Calculations on Ta on Al's site in α-Al2O3 (R-3c) (in its lowest form at each charge) with HSE06 (remark: the supercell may bias an open shell's anisotropy; not checked against measurements) yield a ΔEf (q = 0) at a hydrostatic volume change ΔV/V0 = -1.5% of 262 meV, a ΔEf (q = 0) at a hydrostatic volume change ΔV/V0 = +1.5% of -254 meV, an E_form(ε_biax = -2%) − E_form(ε_biax = 0), (001) plane, q = 0 of 568 meV, an E_form(ε_biax = +2%) − E_form(ε_biax = 0), (001) plane, q = 0 of -555 meV, a ΔE_form (-1% strain, uniaxial stress ∥ [100], q = 0, most stable orientation) of 93 meV and a ΔE_form (+1% strain, uniaxial stress ∥ [100], q = 0, most stable orientation) of -114 meV.